Computed values

With PBEsol+DMFT, we obtain for Ir3CoTi2 [R-3m] a maximum long-time d-shell magnetic moment in the paramagnetic phase of 0.351 μB, a largest equal-time local magnetic moment of any d shell of 1.617 μB and a mass enhancement factor of 1.242.